DFT results

At the HSE06 level, rhombohedral GaAl$_4$CuO$_8$ (R3m) (remark: doubtful) shows a direction-averaged hole mass m$_h$ (harmonic mean) of 5.739 m_e.
At the r2SCAN level, rhombohedral Mg$_3$HgS$_3$Se (R3m) shows a direction-averaged hole mass m$_h$ (harmonic mean) of 0.473 m_e.
At the r2SCAN level, rhombohedral BiCaSrSbO$_6$ (R3) shows a direction-averaged hole mass m$_h$ (harmonic mean) of 1.373 m_e and a frequency of the highest optical mode at Γ in the computed cell of 678.5 cm⁻¹.
According to LDA, orthorhombic Pt$_3$Rb$_2$Te$_4$ (Fmmm) has a direction-averaged hole mass m$_h$ (harmonic mean) of 0.240 m_e.
At the r2SCAN+rVV10+SOC level, monoclinic Be$_2$Ge$_2$P$_3$As (C2) shows a direction-averaged hole mass m$_h$ (harmonic mean) of 0.238 m_e.
According to PBEsol, monoclinic KSePTe (Cc) has a direction-averaged hole mass m$_h$ (harmonic mean) of 1.024 m_e, a Hill-averaged shear modulus G$_H$ of 3.11 GPa, an isotropic Young's modulus in the Voigt–Reuss–Hill (VRH) scheme of 8.53 GPa, a frequency of the highest optical mode at Γ in the computed cell of 370.1 cm⁻¹, a VRH Poisson's ratio of 0.371 and a longitudinal wave velocity of the polycrystalline aggregate of 2.172 km/s.
At the TM level, tetragonal YAgFr$_2$Br$_2$Cl$_4$ (I4/mmm) shows a direction-averaged hole mass m$_h$ (harmonic mean) of 0.818 m_e.
At the r2SCAN+D3(BJ) level, CaTl2O2 (R-3m) shows a direction-averaged hole mass m$_h$ (harmonic mean) of 0.718 m_e.